First-principles data

formula & symmetry & case & method & remark & result \\
\hline
a single Ir adatom at an A step (with a square microfacet), with Zn in every second site of its edge, of Ir(111) & - & - & r2SCAN+rVV10 & this method missed its lab check on metal adatoms; the adatom is metastable, as it's lower once it enters or rearranges the surface; the added element's arrangement is assumed & E_ads at the step foot (vs. free atom, negative = bound) -6.982 eV \\
Al(CH₃CH(CH₂)CH₃)Br₂ fragment on the aluminum/Sc-terminated Al₃Sc(111) surface & - & - & RPBE//rev-vdW-DF2 & the same calculation in rev-vdW-DF2 missed its lab check on binding energies & G_ads (harmonic), 10 Pa, 200 °C 0.62 eV; G_ads (harmonic), 10 Pa, 300 °C 0.90 eV; G_ads (harmonic), 10 Pa, 400 °C 1.18 eV \\
Mo₃Al & Pm-3n, #223 & Cl interstitial & RPBE & not checked against measurements & formation energy above that of the most favorable Cl site, at the Mo-rich extreme where the formation energy of a native defect falls to zero 3.24 eV; formation energy above that of the most favorable Cl site, at the Al-rich extreme where the formation energy of a native defect falls to zero 2.78 eV; ΔEf relative to the most stable Cl site (midpoint chemical potentials) 2.47 eV \\
ALD surface step H₂* + O* → OH* + H* on Ru(0001) with 11.8 nm⁻² of preadsorbed O & - & 1.02 nm² cell & r2SCAN+rVV10//rev-vdW-DF2 & the same calculation in rev-vdW-DF2 missed its lab check on clean surfaces' barriers; it binds differently on the clean surface & change in transition-state energy from the clean surface, with both energies relative to the gas 1.31 eV \\
amorphous SiO₂ film surface with an areal OH density of 4.1/nm² & - & reaction [C4H7O2]* + HfCp(NMe2)3 → NMe2* + [C4H7O2]Hf(C5H5)(NMe2)2 (HfCp(NMe2)3 = (cyclopentadienyl)tris(dimethylamido)hafnium) at a full inhibitor layer of butanoic acid (bound by nPrCOOH + OH* → C4H7O2* + H2O; 3.4 per nm²), 1.45 nm² cell, gas at 10 Pa & transition-state theory on rev-vdW-DF2//r2SCAN+rVV10 & not checked against measurements; from a constrained structure, not a true saddle; one patch of a glass that a learned potential made; the slab has a lower form; with estimated vibrations & common logarithm of the net per-site reaction rate in s⁻¹ at 150 °C, competition from other reactions ignored -25.1; common logarithm of the net per-site reaction rate in s⁻¹ at 250 °C, competition from other reactions ignored -21.2; common logarithm of the net per-site reaction rate in s⁻¹ at 350 °C, competition from other reactions ignored -18.6 \\
reaction Mo((CH3)3CN)(NH2)* → Mo((CH3)3CN)(NH)* + H* on Mo/N-terminated β-Mo2N(001) & - & - & optB88-vdW//rev-vdW-DF2 & the same calculation in rev-vdW-DF2 missed its lab check; the program warned about an electronic state & Ea from the adsorbed reactant 1.17 eV \\
amorphous In-Ga-Zn oxide (In:Ga:Zn = 2:1:2) & - & O atom (bonded to 1 In, 1 Ga and 2 Zn; 3.93 Å from the defect) at interstitial H (charge -1; as a hydroxyl; nearest metals Zn at 2.4 Å, In at 2.5 Å, Zn at 2.7 Å, Zn at 2.7 Å and In at 2.9 Å) & HSE06 on r2SCAN geometries & such values missed their lab check; a learned potential made the glass; metals trap two of the electrons, and in HSE06 such forms are almost never as stable as charge +1; includes a lasting rearrangement of the glass & C_Q(¹⁷O) 1.29 MHz \\
atomic H adsorbed on Mo(110) precovered with 14.3 O per nm² & - & 1.12 nm² cell & r2SCAN+rVV10//rev-vdW-DF2 & the same calculation in rev-vdW-DF2 missed its lab check on clean surfaces; the layer rearranges into a higher form than its reference, and a lower one may exist; an adsorbed atom has sunk below the surface; the search may have missed a lower arrangement of the layer & formation energy relative to H₂(g) 1.07 eV; change in E_ads with respect to the pristine surface (positive = less strongly bound) 1.88 eV \\
molybdenum disilicide & I4/mmm, #139 & hydrogen atoms inserted at random interstitial positions, 5.8 per 100 lattice sites & r2SCAN on PBEsol geometries & - & g(EF), electronic density of states per atom at the Fermi level 0.19 states/(eV atom) \\
a single Mo adatom on bare TaC(100) & - & - & r2SCAN+rVV10 & this method missed its lab check on metal adatoms & E_ads (vs. isolated atom, negative = bound) -2.941 eV \\
AlN(0001), with NH2 on three in four of the top Al atoms and NH3 on the rest, carrying the product of N-H* + Mo(NtBu)2(NMe2)2 → N-Mo(NtBu)2(NMe2)* + HNMe2 & - & reaction Mo(NtBu)2(NMe2)* + H2 → MoH(NtBu)(NHtBu)(NMe2)*, 1.00 nm² cell & r2SCAN+rVV10 & not checked against measurements; the polar slab has an unscreened field; the precursor's own reaction is doubtful & reaction barrier from the adsorbed state 1.80 eV; ETS relative to the separated reactants 1.70 eV; final-state energy with products adsorbed, relative to reactants at infinite separation 0.60 eV \\
substitutional Pt at the W site 3.1 Å below the Si-terminated (112) surface of tetragonal WSi₂ & - & - & RPBE on rescaled rev-vdW-DF2 geometries & the same calculation in rev-vdW-DF2 missed its lab check on pure metals & substitutional formation energy E_form (Pt supplied by solid platinum, W removed to solid tungsten) 0.50 eV; seg. energy (ref. like site at depth 5.1 Å, negative favors this site) -0.46 eV \\
perovskite CaTiO3 with 1 La for Ca and 1 N for O in 8 formula units & - & lowest arrangement found, stress-free, space group P1 & DD-PBE0 on r2SCAN+rVV10 geometries & not checked against measurements & calculated E_gap 3.14 eV \\
the reaction SiCl2F2* → SiCl2F* + F* on Si-terminated CoSi2(111) & - & - & harmonic transition-state theory on RPBE//rev-vdW-DF2 & the reactant is unbound in this method, so this means little & log10 of the forward rate coefficient in s⁻¹ at 200 °C -2.1; log10 of the forward rate coefficient in s⁻¹ at 300 °C 0.4; log10 of the forward rate coefficient in s⁻¹ at 400 °C 2.1 \\
amorphous InGaZnO₄ quenched at 270 K/ps & - & O atom (bonded to 1 In and 3 Zn; 3.06 Å from the defect) at interstitial H (charge -1; as H on metal; nearest metals Zn at 1.6 Å, In at 1.9 Å, Zn at 2.9 Å, In at 3.1 Å and Ga at 3.2 Å) & HSE06 on r2SCAN geometries & such values missed their lab check; a learned potential made the glass; usually not the lowest form at this charge; the sign means little, as η is near 1 & C_Q(¹⁷O) -1.78 MHz \\
gaseous Sb(NMe2)2 & - & name: bis(dimethylamido)antimony & ωB97M-V//ωB97X-D3(BJ) & not checked against measurements & vertical ionization energy 6.44 eV; adiabatic ionisation potential (AIP) 6.06 eV; EA_v 0.62 eV; EA_adiab 1.13 eV; vertical electron detachment energy of the anion 1.36 eV \\
gas-phase dissociation dmae → CH2NMe2 + HCHO & - & parent molecule: 2-dimethylaminoethoxyl radical & B2GP-PLYP-D3(BJ)//ωB97X-D3(BJ) & not checked against measurements & bond dissociation energy at 0 K 0.03 eV \\
enol form of acetylacetone adsorbed on the clean MgO(100) surface & - & coverage 0.71 per nm², reacted: split into C5H7O2 (on Mg) and H (on O), 1 O-H bond opened & rev-vdW-DF2//r2SCAN+rVV10 & other products may be lower & reactive adsorption energy E_ads vs. gas-phase adsorbate (more negative = stronger binding) -1.14 eV \\
C14 Laves phase Mg₂Cu₃Si & - & - & RPBE & not checked against measurements & λep 0.215; λtr along the a axis 0.212; c-axis transport electron–phonon coupling constant 0.197; Allen-Dynes logarithmic average phonon frequency 21.4 meV \\
Pt-site Ir in free-standing 1T-PtSe₂ single layer & - & - & rev-vdW-DF2 & not checked against measurements & formation energy when neutral (from fcc Ir and fcc Pt) 0.89 eV \\
bare TiN (100) substrate & - & C atom (bonded to O and Ru) of intact adsorbed tricarbonyl(2,3-dimethylbutadiene)ruthenium, coverage 0.86 per nm² & RPBE ΔSCF on r2SCAN+rVV10 geometries & not checked against measurements & chemical shift ΔEb of the C 1s photoelectron line, aligned to vacuum by adding the pre-adsorption work function and referred to C attached to O and Ru in gas-phase Ru(dmbd)(CO)₃ -3.83 eV \\
Cl diffusion along the Σ3 (111)[1-10] symmetric tilt grain boundary in bcc W & - & - & DFT-PBEsol & the same calculation in r2SCAN missed its lab check & energy of Cl in the substitutional position above its ground-state configuration there 0.36 eV; ΔE_int for Cl (interstitial or interstitialcy, relative to the most stable Cl state there) 0.00 eV \\
vacuum-separated ZrO₂ (-111) slab containing 6 cation layers and constructed from the monoclinic structure (space group P21/c) & - & with 2 H2O taken up on each face per 44 Å² cell & one-shot HSE06 on r2SCAN+rVV10 orbitals and geometries & not checked against measurements & E_form from bulk monoclinic P21/c and free molecular H₂O at 0 K 50.3 meV per cation \\
polar Pca2₁ ZrO₂ with cation-site Gd and anion-site F fractions of 3.12% and 1.56% respectively & - & stress-free, one quasi-random Zr31GdO63F cell, single domain, axis 1 the long one and 3 along the polarization as counted from fluorite & hybrid DFT (HSE06) & not checked against measurements & stiffness matrix element C44 88 GPa; stiffness matrix element C55 80 GPa; stiffness matrix element C66 118 GPa \\
Si(100)-(2×1):Cl with Cl–Si–Si–Cl dimers & - & Al atom (bonded to 3 Cl, and to Cl of the surface) of intact adsorbed AlCl3, coverage 0.85 per nm² & PBEsol ΔSCF on r2SCAN+rVV10 geometries & its lab check passed, but had no case like this; its calibration, in a metal, may not carry over & binding energy Eb of the aluminum 2p3/2 level with respect to the vacuum level of the surface without adsorbates (calibrated to one measured line) 80.10 eV \\
adsorbate-free monoclinic HfO₂(-111) & - & one impact of a neutral 15 eV Ar atom, incident along the normal, on a line that passes 0.80 Å from O 1.2 Å below the top and 1.59 Å from Hf 1.2 Å below the top, slab at 0 K, depths below the host's highest atom, negative above it & r2SCAN molecular dynamics & the total energy wasn't well conserved; one trajectory, not a mean & slab kinetic energy at 53.2 fs 5.68 eV; slab kinetic energy at 75.5 fs 4.23 eV; slab kinetic energy at 114.5 fs 4.51 eV; slab kinetic energy at 132.5 fs 4.46 eV; slab kinetic energy at 150.5 fs 6.69 eV; slab kinetic energy at 186 fs 5.56 eV \\
an isolated pair of neutral Ni and Zn atoms & - & lowest electronic state found, relative to the separate atoms & scalar-relativistic r2SCAN & not checked against measurements & energy relative to the separated atoms at R = 0.6 Å 691.5 eV; energy relative to the separated atoms at R = 0.7 Å 410.2 eV; energy relative to the separated atoms at R = 0.8 Å 246.9 eV; energy relative to the separated atoms at R = 0.9 Å 148.1 eV; energy relative to the separated atoms at R = 1 Å 90.26 eV; energy relative to the separated atoms at R = 1.1 Å 55.49 eV \\
Au & Fm-3m & Cu on Au's site next to a vacancy of Au, in the lowest form on its migration path & DFT (r2SCAN) & a rival form or path lies close; the same calculation in PBEsol missed its lab check & lowest eigenvalue of the elastic dipole tensor (positive for lattice expansion) -12.6 eV; intermediate eigenvalue of the elastic dipole tensor (positive for lattice expansion) -12.5 eV; elastic dipole tensor, max. principal value (> 0 for expansion) -12.5 eV \\
amorphous indium gallium zinc oxide with an atomic ratio of In:Ga:Zn = 3:1:2 & - & O atom (neighbours Ga at 1.83 Å (which has 4 O), Ga at 2.02 Å (4 O), Zn at 2.12 Å (4 O), In at 2.14 Å (5 O); 1.69 Å from the defect) at an O vacancy (charge +2; the missing O was bonded to 1 In, 1 Ga and 2 Zn; nearest metals Ga at 1.9 Å, In at 2.4 Å, Zn at 2.4 Å, Zn at 2.9 Å and Zn at 3.0 Å) & DFT (r2SCAN) & not checked against measurements; a learned potential made the glass; includes a lasting rearrangement of the glass; without the cell's charged background, about 0.2 eV higher per unit of positive charge; with the core hole its sign may differ & initial-state O 1s core-level shift (CLS) from the mean O binding energy in the defect-free film 0.63 eV; initial-state contribution to the O 1s binding energy shift, referenced to the same atom with no defect present 0.70 eV \\
addition reaction MoO₂Br₂ + HCHO → Mo(HCOO)(OH)Br₂ in the gas phase & - & - & PBE0-D3(BJ)//ωB97X-D3(BJ) & not checked against measurements & H(TS) − H(separated reactants) at 298 K for triplet step 1 of 2 211.1 kJ/mol \\
copper on W sites in the tetragonal WSi₂(110) / Ti-terminated TiN(111) coincidence interface & - & one solute atom per 0.71 nm², matched at 4:9 surface cells, rotated by 0.2°, TiN strained by 1.2% and 0.4% & RPBE & the same calculation in r2SCAN missed its lab check; an idealized interface, with no sites tried inside the TiN; the conductor would break within itself first & ΔW_sep per solute atom (Rice-Wang), solute on the TiN fracture surface, negative for embrittlement 0.39 eV \\
N vacancy near the SiO₂/GaN interface, polar faces of GaN & - & 3.9 Å into the GaN from interface 1, the Ga face, (0001), of GaN against SiO2, at a site bonded to 4 Ga & TASK & one site in one model; not converged with the cell's size; the same calculation in HSE06 missed its lab check & thermodynamic charge-state transition energy (+3/+1) from the valence band top of GaN 0.03 eV \\